First-principles data

GGA-PBEsol gives NiO3Zr [R3c] an E_f of -2.3 eV per atom.
GGA-PBEsol gives Ca2LaO6Ru [R-3] (using the Ba2LaRuO6 cell parameters) an avg. NN distance r_NN of 2.135 Å and a ⟨d_NN⟩ (Ca site, 9-fold coordination) of 2.767 Å.
SCAN predicts that MoIr [P-3m1] (remark: doubtful: it includes the strain energy of another functional's geometry) has an E_f of -0.1 eV per atom.
GGA-PBEsol predicts that Ge4Ru3Si [P3m1] has a volume of 17 Å³/atom.
GGA-PBE gives ordered Hf0.75Ti0.25O2 [Amm2] an E_f of -3.3 eV per atom.
GGA-PBE gives ZrTiN2 [R-3m] an E_f of -1.7 eV per atom.
MACE-MPA-0 (machine-learned potential) predicts that Ca2HfSnTe6 [P-3m1] (at 3 GPa) has a volume of 31 Å³/atom.
PET-OMat-S (machine-learned potential) gives P2SrV [I4/mmm] an elastic tensor component C44 of 48.53 GPa.
GGA-PBEsol predicts that Al2O3 [R3m] has a calculated energy band gap of 4.1 eV. In experiments on Al2O3 (α (sapphire), R-3c), the band gap is 8.8 eV.
DFT-LDA gives CsCl-type PdTi an electronic density of states near the Fermi level (within about 0.2 eV) of 1.549 states/eV per atom and a mean Fermi velocity ⟨v_F⟩ of 3.590 10⁵ m/s.
optB88-vdW predicts that ZrSnGe3SiN8 [Pm] has a calculated energy band gap of 1.3 eV.
DFT-LDA predicts that ordered InSb0.25P0.75 [P-43m] ((001) biaxial strain, ε = +2.4%) has a lowest zone-centre optic mode frequency (negative when imaginary) of 54.62 cm^-1.